Computed values

Crystal & Symmetry & Theory & D$_{calc}$ [g/cm^3] & Atomization energy per atom [eV/atom] \\
\hline
LaO$_{6}$Rb$_{2}$Re & Fm$\bar{3}$m & DFT-PBE & 6.07 & 5.43 \\